ωB97X-D3(BJ) gives gaseous Te(tBu)2 (name: bis(tert-butyl)tellurium) a Hirshfeld charge on Te of 0.04 e and a Hirshfeld charge on each tert-butyl ligand of -0.02 e.
r2SCAN predicts that migration of the carbon interstitial in m-HfO2 (path: the lowest for long-range travel along one line, charge +4) (remark: a rival form or path lies close; not checked against measurements) has a lowest principal value of the elastic dipole difference, saddle point minus orientation-averaged ground state (positive = expansive) of -19.6 eV, a middle eigenvalue of ΔP = P_saddle − ⟨P_ground state⟩, with ⟨ ⟩ the average over orientations (positive for lattice expansion) of -8.3 eV and a largest eigenvalue of ΔPij = Pij(saddle) − ⟨Pij(ground state)⟩ averaged over orientations (positive for lattice expansion) of 12.1 eV.
r²SCAN-D4//ωB97X-D3(BJ) predicts that Cl atom elimination from MoO2ClBr upon gas-phase electron capture to leave the MoO2Br⁻ anion (remark: not checked against measurements; a ground state's spin is unsure) has a reaction threshold energy from thermochemistry at 0 K of 1.98 eV.
r²SCAN+rVV10//rev-vdW-DF2 gives HCOO/Mo(110) (A = 1.12 nm²) (remark: lies above a mixture of thinner and denser layers in rev-vdW-DF2) a Ē_f per adsorbate (θ = 5.3 nm⁻², zero of energy: H2O(g), CH4(g), H2(g)) of 0.01 eV and a Ē_f per adsorbate (θ = 8.9 nm⁻², zero of energy: H2O(g), CH4(g), H2(g)) of 0.59 eV.
r2SCAN gives yttrium incorporated on the tin sublattice in rutile SnO2 (P42/mnm) (net charge -1 e) (remark: such values missed their lab check, which had only other elements) a Sn 3d ΔBE (initial state, defective minus perfect crystal, 2-atom average at 3.2 Å from the defect center) of -0.56 eV and a Sn 3d ΔBE (initial state, defective minus perfect crystal, 3-atom average at 3.7 Å from the defect center) of -0.38 eV.
PBEsol predicts that NbRuP (Pnma) (DFT-r2SCAN optimised structure, b0 < a0 < c0) has an average Fermi velocity of 2.99 ×10⁵ m/s.
rev-vdW-DF2 gives the reaction RhCp(CO)2* → Rh(CO)2* + (Cp)* on Rh(111) precovered with 3.8 NH per nm² (1.57 nm² cell) (remark: this method missed its lab check on clean surfaces' barriers; DFT didn't follow the whole path; the clean surface's value is doubtful; it binds differently on the clean surface) a ΔETS relative to the clean surface (gas-phase reference for both) of 0.34 eV.
r²SCAN-D4//ωB97X-D3(BJ) predicts that gaseous GaMe2(NH3) (name: amminedimethylgallium) (remark: not checked against measurements) has a vertical ionization potential of 6.08 eV, an AIE of 4.99 eV, an EA_vert of 0.09 eV, an adiabatic EA (anion relaxes to weakly associated fragments) of 0.54 eV and an anion VDE (anion is a weakly bound complex of fragments) of 1.37 eV.